{"compound": "Na2SnMoO6", "space_group": "R-3, #148", "method": "SCAN", "remark": "doubtful: it includes the strain energy of another functional's geometry", "ΔE_f [eV/atom]": -2.1}